First-principles data

## AsNiSb (P21/c)
LDA results
remark: doubtful: it includes the strain energy of another functional's geometry
energy of formation: -0.2 eV/atom

## Au3Li (Pm-3m)
LDA results
density of states within about 0.2 eV of the Fermi level: 0.326 states/eV per atom
mean Fermi velocity: 7.365 10⁵ m/s